CaMn3O5 [P2_1/m] | r2SCAN+U | B/G ratio 2.08 | longitudinal wave velocity 6.81 km/s | vt 3.68 km/s | average speed of sound 4.11 km/s | θD 551 K | glass limit of κ_lat 1.6 W m-1 K-1